Compound & Case & Method & Remark & Result \\
\hline
bare GaAs(110) surface with no adsorbates & band of the symmetric Mo-O stretch of O bonded to Ga and Mo (one mode per cell) at the reacting site after the step MoO2Cl2 → MoO2Cl* + Cl*, 1.4 nm² cell & rev-vdW-DF2 & the product may have lower forms & mean length of the stretching bonds 1.742 Å \\
non-crystalline In-Zn oxide of metal composition In:Zn = 1:3 & In atom (bonded to 5 O at 2.09 to 2.15 Å), defect-free, quenched sample 7 & HSE06 on r2SCAN geometries & such values missed their lab check, which had only other elements; a learned potential made the glass & quadrupole coupling C_Q of ¹¹⁵In 204 MHz \\
C-type yttrium(III) oxide & pair made of Hf substituting for Y and F substituting for O (Hf_Y–F_O), charge -2, spin 1, on the Y site with 6 O at a mean 2.28 Å, about C1 symmetry, nucleus: Y with 6 O at 2.28 to 2.35 Å, 3.75 Å from the atom with the most spin & DD-PBE0 on HSE06 geometries & hardly checked against measurements for such a metal; the orbital term is left out, and may be large; the isotropic part lacks core polarization & isotropic ⁸⁹Y hyperfine coupling a -20.6 MHz; axial ⁸⁹Y hyperfine coupling b (A∥ = a + 2b) -1.08 MHz \\
dissociation of adsorbed SiCl4 into SiCl3* and Cl* on the Ru/Si-terminated (110) surface of CsCl-type RuSi at an extra Si precoverage of 14.4 nm⁻² & 0.97 nm² cell & harmonic transition-state theory on RPBE//rev-vdW-DF2 & DFT didn't follow the whole path & log10 of the reaction probability per collision from the gas (300 °C) -15.6 \\